[r2SCAN+rVV10] a 5-atom Pd cluster on monolayer 1T-PtSe2, lowest flat-lying form: shortest Pd-Pd distance in the cluster = 2.76 Å, shortest distance to a surface Se atom = 2.42 Å, qB(cluster) = 0.25 e, net spin magnetisation of the cluster by Hirshfeld partitioning = 0.0 μB, adhesion energy of the cluster to the support, without cluster relaxation energy (positive = attractive) = 7.87 eV
[r2SCAN+rVV10] a 4-atom Pd cluster on bare Si(100), with buckled dimers (p(2×2)), lowest flat-lying form (remark: the flat form isn't level): shortest Pd-Pd distance in the cluster = 2.63 Å, shortest distance to a surface Si atom = 2.35 Å, qB(cluster) = -1.65 e, net spin magnetisation of the cluster by Hirshfeld partitioning = 0.0 μB, adhesion energy of the cluster to the support, without cluster relaxation energy (positive = attractive) = 13.20 eV